formula, space group, system, theory, remark, work function [eV], lab value
HfSeTe, P3m1, "freestanding sheet, 2 monolayers", MS2, doubtful, 5.00, -
fcc Mg(311) slab, -, slab thickness = 5.4 Å, DFT-PBEsol, -, 3.72, "Mg (P63/mmc): work function = 3.6 eV (W0 in W = W0 + alpha T, extrapolated to 0 K, thermionic emission)"
Ru5Rh2, C2/m, "(100) surface, 4.4 Å film", rev-vdW-DF2, -, 5.02, -
MnSb, -, "(11-20) film, about 8 Å thick, with Ni for the outermost Mn", DFT-PBE, -, 4.73, -
SSiZr(100) slab, P4/nmm, slab thickness = 5.3 Å, DFT-PBEsol, -, 4.44, -
orthorhombic GePd(010) slab, -, slab thickness = 5.3 Å, DFT-PBE, -, 4.26, -
orthorhombic NiSi(100) slab, Pnma, slab thickness = 7.6 Å, DFT-PBEsol, -, 4.86, NiSi (Pnma): work function = 4.84 eV (approximate value)
Nb2PdS6, -, freestanding sheet, DFT-PBE, -, 5.59, -
CdLiO2(11-20) slab, R-3m, slab thickness = 6.4 Å, DFT-PBEsol, -, 5.67, -
CoSiTi(001) slab, Pnma, slab thickness = 10.3 Å, rev-vdW-DF2, -, 3.74, -
C3Ta2Zr(10-10) slab, P-3m1, slab thickness = 11.0 Å, vdW-DF-cx, -, 4.18, -
RuCo, P2/m, "(001) surface, 6.4 Å film", DFT-PBE, -, 4.97, -
NbRuSb half-Heusler(110) slab, -, slab thickness = 10.9 Å, SCAN, -, 4.20, -
PdPtSi(010) slab, C2/m, slab thickness = 7.9 Å, DFT (r2SCAN), -, 5.04, -
Ag, Fm-3m, "(001) surface, 10.1 Å film", DFT-PBE, -, 4.21, "work function = 4.64 eV (fcc, single crystal, (001) face)"
Si4TaTi(010) slab, Amm2, slab thickness = 3.5 Å, DFT-PBEsol, -, 4.71, -